Calculated properties

compound  space group  theory  result
CdAl  P63/mmc  DFT (r2SCAN)  total magnetic moment per atom 0.00 μB per atom
Ca2CrRe2O12  C2/c  DFT (r2SCAN)  average volume per atom 13.9 Å³ per atom